First-principles data

Task: estimate the one-shot HSE06 on r²SCAN+rVV10 orbitals and geometries result for a free-standing (100) film of 6 cation layers cut from cubic (fluorite, Fm-3m) CeO2 (with 1 H2O taken up on each face per 29 Å² cell) (remark: not checked against measurements).
Answer: energy relative to the bulk cubic (fluorite, Fm-3m) phase and free H2O at 0 K 225.3 meV per cation